Calculated properties

## Pd6Ga2P (space group P-62m, No. 189)
r²SCAN results
volume-specific absorption cross-section σ_abs/V of a small sphere in H₂O (400–700 nm): 17 μm²/μm³
volume-specific absorption cross-section σ_abs/V of a small sphere in H₂O (700–1350 nm): 7.1 μm²/μm³

## NiPt(NH3)4(C2O4)2·4H2O (space group I222)
r2SCAN+U+rVV10 results
avg. Bader charge (N): -1.12 e
avg. Bader charge (H): 0.53 e
avg. Bader charge (Ni): 1.40 e
avg. Bader charge (Pt): 0.71 e
avg. Bader charge (C): 1.74 e
avg. Bader charge (O): -1.27 e

## Mn(AsF6)2 (space group P-1, No. 2)
r2SCAN+U+rVV10 results
avg. Bader charge (Mn): 1.72 e
avg. Bader charge (As): 3.26 e
avg. Bader charge (F): -0.69 e

## TlHgIrF6 (space group P-31c, No. 163)
r2SCAN shifted to the HSE06 gap results
long-wavelength refractive index: 1.89
electronic part of the relative permittivity (ε_el): 3.56
refractive index at 589 nm: 2.16
long-wavelength birefringence: 0.279
Δn at 589 nm: 0.595
photon energy at which the direct absorption coefficient reaches 1 μm⁻¹: 2.54 eV

## ScRh4Al3 (space group P4/mmm)
r²SCAN results
C11: 327 GPa
C12: 118 GPa
C13: 145 GPa
C33: 291 GPa
C44: 102 GPa
C66: 107 GPa

## Ni2Pd5Al (space group Pbam, No. 55)
r²SCAN results
absolute value of eQV_zz/h at the aluminum nucleus: 4.92 MHz
maximum aluminum nuclear quadrupole resonance (NQR) frequency: 1.38 MHz

## AsN2Se2 (space group C2/m, No. 12)
r2SCAN+rVV10 results
C46: 2.3 GPa

## La3Co2Cu4 (space group C2/m, No. 12)
r²SCAN results
formation energy per atom: -0.02 eV per atom

## ScInGa2 (space group P4/mmm, No. 123)
r²SCAN results
remark: metallic, and in good metals electrons carry most of the heat
B/G: 2.30
longitudinal sound velocity: 4.27 km s⁻¹
transverse sound velocity: 2.24 km s⁻¹
average sound velocity: 2.50 km s⁻¹
Debye temperature: 280 K
glass limit of κ_lat: 0.69 W/mK

## Zr3NiPt2ZnAl2 (space group Amm2, No. 38)
r²SCAN results
ε″ (interband, 3 eV): 14
ε″ (interband, 5 eV): 10

## YSeS (space group I4/mmm, No. 139)
r²SCAN results
Y–S nearest-neighbor distance: 2.77 Å
smallest selenium–selenium separation d_min: 2.81 Å

## Cu2Au2Sn (space group P4/mbm, No. 127)
r²SCAN results
volume-specific absorption cross-section σ_abs/V of a small sphere in H₂O (400–700 nm): 15 μm²/μm³
volume-specific absorption cross-section σ_abs/V of a small sphere in H₂O (700–1350 nm): 2.3 μm²/μm³

## V6P2N (space group C2/m, No. 12)
r²SCAN results
incompressibility: 227 GPa

## MgIrSn4 (space group I4/mcm, No. 140)
r²SCAN results
volume per atom: 22.4 Å³ per atom

## LiTaN2 (space group C2/c, No. 15)
HSE results
calculated lowest direct bandgap: 1.72 eV
calculated E_g (with SOC): 1.67 eV
calculated direct gap E_g,dir with spin-orbit coupling included: 1.67 eV

## BaCuO2 (space group P3121)
r2SCAN+U results
avg. Bader charge (Ba): 1.54 e
avg. Bader charge (Cu): 1.03 e
avg. Bader charge (O): -1.29 e

## Pt3Ag (space group R-3m)
r²SCAN results
ε″ (interband, 3 eV): 11
ε″ (interband, 5 eV): 4.7

## La2ScMg (space group P4/mmm, No. 123)
r²SCAN results
product of resistivity and electron mean free path along the least favourable axis: 16.9 ×10⁻¹⁶ Ω m²

## PbTmInBr6 (space group P-31c)
r2SCAN+rVV10 results
volume per atom: 36.1 Å³ per atom

## Zr3NiGe2 (space group Pnma, No. 62)
r²SCAN results
electron occupation of the 4p subshell per germanium atom: 3.2
occupied Ge 4p band centre relative to E_F: -2.97 eV

## Fr2RhO3 (space group Cmcm, No. 63)
r2SCAN+rVV10 results
formation energy per atom: -1.13 eV per atom

## Na2TcI6 (space group R-3, No. 148)
r2SCAN+rVV10 results
volume per atom: 35.7 Å³ per atom

## C12H15NO2 (space group P2_1, No. 4)
r2SCAN+rVV10 results
energy above the convex hull: 141 meV/atom
crystal binding energy relative to isolated atoms: 4.81 eV per atom
calculated density: 1.40 g cm⁻³

## Sc2GeAt2 (space group R-3m, No. 166)
r2SCAN+rVV10 shifted to the HSE06 gap results
long-wavelength refractive index: 3.44
electronic part of the relative permittivity (ε_el): 11.8
refractive index at 589 nm: 2.45
long-wavelength birefringence: 0.570
Δn at 589 nm: 1.700
photon energy at which the direct absorption coefficient reaches 1 μm⁻¹: 1.26 eV